Calculated properties

r²SCAN+U predicts that GaHfMo3O8 (P63mc) has an elastic shear modulus of 59 GPa and a Young modulus of 157 GPa.
r²SCAN gives Cs2BiSb (P212121) an elastic shear modulus of 5 GPa and a Young modulus of 13 GPa.
PBEsol gives N5 Sr3 Y3 (Cm) an elastic shear modulus of 56 GPa and a Young modulus of 137 GPa.
r²SCAN predicts that N1 O1 P1 (I4_1/a) has an elastic shear modulus of 32 GPa and a Young modulus of 59 GPa.
r²SCAN gives MoAlB4 (P6/mmm) an elastic shear modulus of 145 GPa and a Young modulus of 362 GPa.
r²SCAN gives BeAlB3O7 (P-43m) an elastic shear modulus of 156 GPa and a Young modulus of 374 GPa.
r²SCAN+rVV10 gives Ni1 Pt1 S2 (Pmna) an elastic shear modulus of 33 GPa and a Young modulus of 90 GPa.
r²SCAN gives ZnTaNbO6 (P1) an elastic shear modulus of 35 GPa and a Young modulus of 94 GPa.
r²SCAN+rVV10 predicts that Al2 Bi1 S4 (P4/nnc) has an elastic shear modulus of 23 GPa and a Young modulus of 55 GPa.
PBEsol predicts that MgTi3Ta2N6 (C2/m) has an elastic shear modulus of 193 GPa and a Young modulus of 476 GPa.
r²SCAN gives Al3 O7 V1 (R3m) an elastic shear modulus of 73 GPa and a Young modulus of 191 GPa.
r²SCAN predicts that Ge4 La3 N11 Ti2 (Pc) has an elastic shear modulus of 54 GPa and a Young modulus of 136 GPa.
r²SCAN gives F6 Sn1 Ti1 (R-3) an elastic shear modulus of 9 GPa and a Young modulus of 21 GPa.
r²SCAN predicts that LiNbRhGa (F-43m) has an elastic shear modulus of 82 GPa and a Young modulus of 211 GPa.
r²SCAN+rVV10 predicts that ordered Ge0.5Si0.5S2 (P-4m2) has an elastic shear modulus of 21 GPa and a Young modulus of 52 GPa.
r²SCAN+rVV10 predicts that ordered LiIn0.25Ga0.75Te2 (P-4) has an elastic shear modulus of 13 GPa and a Young modulus of 35 GPa.